HISS predicts that a regular near-interface Si–Si bond in SiO₂/Si(001) model 3 (1.5 Å from interface 1 into the Si, bonds to 1 O and 3 Si) (remark: one site in one model; one charge is only metastable; the same calculation in HSE06 missed its lab check) has a +2/0 trap level above the silicon valence band edge of -0.60 eV.
HISS gives a Si_2O≡Si• defect near the interface of the La-doped HfO₂/SiO₂/Si(001) stack (at a depth of 0.5 Å in Si, measured from interface 1 between its upper (001) face and SiO₂) (remark: one site in one model; one charge is only metastable; the same calculation in HSE06 failed its lab check) a 0/-1 trap level above the silicon valence band edge of 1.46 eV.